Within B2GP-PLYP-D3(BJ)//ωB97X-D3(BJ), the gas-phase dissociative electron attachment e⁻ + SiCl2(PMe3) → SiCl2⁻ + PMe3 (remark: not checked against measurements) is found to have a thermodynamic threshold (T = 0 K) of 0.01 eV.

Within r2SCAN with half a core hole, a hydroxyl's O at interstitial H (charge +1) in amorphous In-Ga-Zn-O (In:Ga:Zn = 5:1:6) (remark: such values missed their lab check; a learned potential made the glass; some sites include a lasting rearrangement of the glass) is found to have a mean O K-edge XAS centroid shift over 16 sites, relative to the same atom in the defect-free structure of 1.44 eV, a ΔE_centroid (O K-edge XAS, same atom with defect minus without, min over 16 sites) of 1.08 eV, a shift of the intensity-weighted mean energy of the oxygen K-edge absorption from the same atom's defect-free value, maximum over 16 sites of 2.04 eV, a standard deviation (1σ) of the O K-edge absorption centroid shift over 16 sites of 0.28 eV, a change in centroid energy of an atom's O K-edge absorption on introducing the defect, averaged over the 8 sites with a first coordination shell of 2 In and 1 Zn of 1.43 eV and a change in centroid energy of an atom's O K-edge absorption on introducing the defect, averaged over the 5 sites with a first coordination shell of 1 In and 2 Zn of 1.41 eV.

the fifth intermediate in the aqueous cleavage of the Si-N bond of Si(NH2)2F-NHSiH3 (a cluster model of silicon nitride) by HF2⁻ (1 further explicit water, etchant at 1 mol/L, associative path; at this point: adduct) was studied in B3LYP-D4/C-PCM, where its r(Si–N_leaving) equals 2.107 Å.

Mg on Si's site in zinc-blende GeSi (space group F-43m) was studied in HSE06, where its most positive stable charge state equals 0.00 e and its lowest stable charge state equals -2 e.

the gas-phase dissociation tBuNHNH2 → tBu + N2H3 (parent molecule: tert-butylhydrazine) was studied in ωB97M-V//ωB97X-D3(BJ) (remark: not checked against measurements), where its bond dissociation energy at 0 K equals 2.72 eV.

Within r2SCAN, the point defect V(O) in zirconium orthosilicate (ZrSiO4) (space group I4_1/amd) (ground-state structure at each charge state q) (remark: not checked against measurements) is found to have a V_rel (q = 0) of -3.1 Å3, a slope of the defect formation energy versus biaxial strain in the (001) plane (tensile positive) for charge state 0 of 37 meV/%, a strain derivative of the defect formation energy for uniaxial stress along [100] (tensile strain positive), charge state 0, minimum over defect orientations of 12 meV/% and a dE_f/dε for uniaxial stress ∥ [100] (ε > 0 in tension, q = 0, max. over orientations) of 23 meV/%.

the gas-phase reaction GeH2Me2 → GeHMe2 + H was studied in a collision-limit estimate on ωB97M(2)//PBE0-D3(BJ) (remark: not checked against measurements), where its log10 k∞ (s⁻¹), upper bound, 200 °C equals -22.5, its log10 k∞ (s⁻¹), upper bound, 300 °C equals -15.6 and its log10 k∞ (s⁻¹), upper bound, 400 °C equals -10.7.

Within r2SCAN-D4//PBE0-D3(BJ), the gas-phase reaction VO(OiPr)3 + H2O → VO(OH)(OiPr)2 + iPrOH (remark: not checked against measurements) is found to have a reaction enthalpy at 298 K of 18.7 kJ mol⁻¹.

Within transition-state theory on HSE06-D3(BJ)//r2SCAN+rVV10 with a ωB97M-V cluster correction, the etch step (*O)3Si(NH2) + HF(g) + NH3(g) → (*O)2SiF(NH2) + *OH + NH3(g) (HF breaking the Si-O back bond, with NH3 as the proton's relay) on α-cristobalite SiO2(101) with 4.9 NH2 per nm² (in-plane cell area of 1.63 nm²) (remark: r2SCAN+rVV10 missed its lab check on barriers; the products lie above the transition state; the surface is metastable, as it has a lower form) is found to have a log10 k (k in s⁻¹, reaction from the adsorbed state, 25 °C) of -5.6, a log10 k (k in s⁻¹, reaction from the adsorbed state, 250 °C) of 1.7 and a log10 k (k in s⁻¹, reaction from the adsorbed state, 600 °C) of 5.6.

Within HISS, a pristine Si–O bond near the a-SiO2/a-InGaZnO4 interface (structural model 2) (2.1 Å into the amorphous SiO2 from interface 1, total charge 0, reaction: Si-O + HCl → Si-Cl + H-O) (remark: one path at one site in one model; may include a change elsewhere in the stack; not checked against measurements) is found to have an activation energy of the forward reaction of 1.68 eV, a reverse barrier of 0.36 eV and a reaction energy, ΔE of 1.32 eV.

Within PBE0-D3(BJ), gaseous [GaMe]2 is found to have a dipole moment of the molecule, μ of 1.02 D, a highest occupied molecular orbital (HOMO) energy of -5.56 eV, a computed H-L gap of 3.42 eV, a ZPVE of 181.8 kJ mol⁻¹, an entropy at 298 K and standard pressure of 380 J/(mol K) and a harmonic ν̃ of the most intense IR band of 579 1/cm.

an isolated pair of neutral Zn and Ir atoms (lowest electronic state found, positive if the Ir end is positive) was studied in scalar-relativistic r2SCAN, where its permanent dipole moment (PDM) at R = 1.4 Å equals 0.63 D, its permanent dipole moment (PDM) at R = 1.5 Å equals 0.25 D, its permanent dipole moment (PDM) at R = 1.6 Å equals -0.44 D, its permanent dipole moment (PDM) at R = 1.8 Å equals -0.76 D, its permanent dipole moment (PDM) at R = 2 Å equals 0.06 D and its permanent dipole moment (PDM) at R = 2.2 Å equals -0.23 D.

Within RPBE//r2SCAN+rVV10, the reaction SiMe2Cl2 → C2H5Cl2Si* + H* (by C-H scission; SiMe2Cl2 = dichlorodimethylsilane) on clean (0001) surface of ruthenium (supercell area of 1.01 nm²) (remark: r2SCAN+rVV10 missed its lab check on barriers) is found to have an activation energy from the adsorbed state of 0.85 eV and a transition-state energy relative to the separated reactants of 1.38 eV.

Within r2SCAN+rVV10 on rev-vdW-DF2 geometries, an ordered monolayer of the phosphonic acid C8H19O3P (R-PO(OH)2 → RPO3H* + H*, R = octyl, H* on a surface anion) on pristine α-Al2O3(0001) (grafting density 5.11 molecules/nm², 1 per simulation cell) (remark: not checked against measurements; protons moved, so the layer isn't quite the equation's product; includes a rearrangement of the surface) is found to have a monolayer formation energy per molecule from the uncoated substrate and the vapor (negative values favorable) of -4.30 eV.

Within r2SCAN, an O atom (bonded to 1 In and 3 Zn; 2.94 Å from the defect) at an O vacancy holding two H (charge +2; as one H on metal and a hydroxyl; the missing O was bonded to 2 In and 2 Zn; nearest metals In at 2.0 Å, Zn at 2.1 Å, In at 2.7 Å, Zn at 3.3 Å and Zn at 3.4 Å) in amorphous In-Zn-O with In:Zn = 2:1 (remark: such values missed their lab check; a learned potential made the glass) is found to have a ¹⁷O QCC (C_Q) of -0.53 MHz and a ηQ of 0.51.

the gas-phase dissociation GaCl3(PMe3) → GaCl2(PMe3) + Cl was studied in B2GP-PLYP-D3(BJ)//ωB97X-D3(BJ) (remark: not checked against measurements), where its bond dissociation energy at 0 K equals 4.51 eV.

The point defect Pd(Hf) in monoclinic hafnium dioxide (space group P2_1/c) (total magnetic moment 1 μB for q = +1 and 0 μB for q = 0) was studied in r2SCAN + one-dimensional multiphonon theory with HSE06 coupling (remark: one charge would lose its carrier to a band; the host also self-traps holes; from an extrapolated curve; such values missed their lab check badly, and real capture can be far faster), where its direct multiphonon hole capture cross-section at 300 K, charge state 0 equals 2.2e-18 cm².

Within RPBE + Boltzmann transport, LuNi4B (space group P6/mmm) (remark: the same calculation in r2SCAN missed its lab check) is found to have an electron mean free path λ along a at 295 K, from the ρλ product and the phonon-limited resistivity of 8.65 nm, an electron mean free path λ along c at 295 K, from the ρλ product and the phonon-limited resistivity of 9.03 nm, a current-weighted electron mean free path along the a axis at 295 K of 10.2 nm and a c-axis electron mean free path at 295 K (current-weighted average) of 9.80 nm.

the gas-phase reaction Te(tBu)2 → Te(tBu) + tBu was studied in PBE0-D3(BJ), where its Te-L bond length in the reactant (L = leaving ligand, bound through C) equals 2.193 Å, its summed Wiberg-Mayer bond order to the departing ligand equals 0.91, its relaxed force constant of the breaking bond equals 172 N/m, its Bader charge of the leaving ligand in the reactant equals -0.15 e and its electronic dissociation energy with fragments kept at their geometries in the reactant equals 247 kJ mol⁻¹.

Within ωB97M-V//ωB97X-D3(BJ), gas-phase formation of the bare W⁺ ion via e⁻ + W(NO) → W⁺ + NO + 2e⁻ (remark: not checked against measurements; a ground state's spin is unsure; spin-contaminated) is found to have a thermodynamic threshold (T = 0 K) of 10.25 eV.

An ordered monolayer of the phosphonic acid C18H39O3P (R-PO(OH)2 → RPO3H* + H*, R = octadecyl, H* on a surface anion) on adsorbate-free monoclinic WO3(001) surface (grafting density 1.84 molecules/nm², 1 per simulation cell) was studied in rev-vdW-DF2 (remark: this kind of calculation missed its lab check; such changes were mostly too negative; protons moved, so the layer isn't quite the equation's product), where its work function shift ΔΦ on coating (vacuum-level step, excluding band bending) equals -1.12 eV.

Within ωB97M-V/SMD//B3LYP-D4 with 12 explicit outer waters, the aqueous half-reaction [MoOF(OH)4]²⁻ + H⁺ + e⁻ ⇌ [MoF(OH)5]²⁻ (remark: the method's mean absolute error on like measurements is 0.19 V) is found to have a standard reduction potential vs. SHE of -0.27 V.

Within r2SCAN, an O atom (bonded to 2 In and 1 Ga; 2.69 Å from the defect) at an O vacancy holding one H (charge +1; as H on metal; the missing O was bonded to 3 In and 1 Ga; nearest metals In at 2.1 Å, In at 2.4 Å, In at 2.5 Å, Ga at 3.2 Å and Ga at 3.4 Å) in amorphous In-Ga-O with In:Ga = 3:1 (remark: not checked against measurements; a learned potential made the glass; includes a lasting rearrangement of the glass; without the cell's charged background, about 0.2 eV higher per unit of positive charge; with the core hole its sign may differ) is found to have an O 1s binding energy shift in the initial-state approximation, relative to the O mean in the pristine film of -0.18 eV and a change in the atom's initial-state O 1s binding energy on introducing the defect of 0.18 eV.

The point defect Ge(Sb) in cubic gallium antimonide (net charge -1 per defect, number density 1 x 10^20/cm^3, scattering by free charge carriers excluded) was studied in PBEsol (partly with r2SCAN force constants) + T-matrix and Boltzmann transport (remark: the same calculation in r2SCAN missed its lab check on dopants that give free carriers; the defect's scattering is probably a little low; the host's gap nearly or wholly closes in this functional), where its average inverse phonon lifetime due to defects at 0.5 THz equals 0.014 ns⁻¹, its average inverse phonon lifetime due to defects at 1 THz equals 0.40 ns⁻¹, its average inverse phonon lifetime due to defects at 1.5 THz equals 6.6 ns⁻¹, its average inverse phonon lifetime due to defects at 2 THz equals 10 ns⁻¹ and its average inverse phonon lifetime due to defects at 3 THz equals 3.7 ns⁻¹.

gaseous NH2CH2CH2CH2CH2 was studied in ωB97M-V//ωB97X-D3(BJ) (remark: not checked against measurements), where its adiabatic EA equals 0.24 eV.

Within r2SCAN, a Zn atom (bonded to 5 O; 2.53 Å from the defect) at interstitial H (charge -1; as a hydroxyl; nearest metals In at 2.3 Å, In at 2.5 Å, Zn at 2.5 Å, In at 2.6 Å and In at 2.8 Å) in amorphous In-Ga-Zn-O (In:Ga:Zn = 4:2:3) (remark: not checked against measurements; a learned potential made the glass; metals trap two of the electrons, and in HSE06 such forms are almost never as stable as charge +1; without the cell's charged background, about 0.2 eV higher per unit of positive charge; with the core hole its sign may differ) is found to have a Zn 1s binding energy shift in the initial-state approximation, relative to the Zn mean in the pristine film of -0.56 eV and a change in the atom's initial-state Zn 1s binding energy on introducing the defect of 0.30 eV.

Within scalar-relativistic ωB97M-V, an isolated neutral Al–Cr atom pair (lowest-energy electronic solution found, vs. two non-interacting atoms) (remark: not checked against measurements) is found to have an interaction energy at a separation of 0.15 Å of 10733.6 eV, an interaction energy at a separation of 0.2 Å of 6128.7 eV, an interaction energy at a separation of 0.25 Å of 3879.9 eV, an interaction energy at a separation of 0.3 Å of 2641.1 eV, an interaction energy at a separation of 0.35 Å of 1793.9 eV and an interaction energy at a separation of 0.4 Å of 1247.1 eV.

the gas-phase reaction Ti(NEt2)(OMe)3 → Ti(NHEt)(OMe)3 + C2H4 was studied in transition-state theory on r2SCAN-D4//PBE0-D3(BJ) (remark: not checked against measurements), where its log10 of the first-order rate coefficient at the high-pressure limit, in s⁻¹, at 200 °C equals -16.1, its log10 of the first-order rate coefficient at the high-pressure limit, in s⁻¹, at 300 °C equals -10.9 and its log10 of the first-order rate coefficient at the high-pressure limit, in s⁻¹, at 400 °C equals -7.3.

the gas-phase ion-pair formation e⁻ + SrS → Sr⁺ + S⁻ + e⁻ was studied in ωB97M-V//ωB97X-D3(BJ) (remark: not checked against measurements), where its thermodynamic threshold (T = 0 K) equals 7.01 eV.

Within r2SCAN+rVV10//rev-vdW-DF2, the sublimation Al2(NEt2)2H4(s) → Al2(NEt2)2H4(g) (molecular crystal, space group P21/c, 2 formula units per primitive cell) (remark: the same calculation in rev-vdW-DF2 missed its lab check on differences between like compounds) is found to have a sublimation energy excluding zero-point and thermal contributions of 93.1 kJ mol⁻¹ and a ΔH_subl at T = 298 K of 89.2 kJ mol⁻¹.

Within optB88-vdW//r2SCAN+rVV10, an inhibitor layer of 1-hexene (bound by BuCHCH2 → C6H11* + ½ H2) on clean (111) surface of copper (supercell area of 1.48 nm²) (remark: r2SCAN+rVV10 missed its lab check on layers' densities and losses; the full layer is unfavourable at 200 °C and 100 Pa) is found to have a reaction energy per molecule for raising the grafting density from 2 to 2.7 nm⁻² of 0.07 eV and a reaction energy per molecule for raising the grafting density from 2.7 to 3.4 nm⁻² of 0.55 eV.

Within RPBE ΔSCF on r2SCAN+rVV10 geometries, a Cl atom (in CH3Cl2Si; bonded to Si) of reacted SiMeCl3 (split into CH3Cl2Si (on Co and Si) and Cl (on Co and Si)) on clean CoSi2(111) surface with Si–Co–Si trilayer termination (0.91 nm⁻² coverage) (remark: not checked against measurements; other products may be lower) is found to have a core-level Cl 2p3/2 binding-energy shift (relative to Cl bonded to Si in gaseous SiMeCl3, after adding the adsorbate-free surface's work function) of -2.30 eV.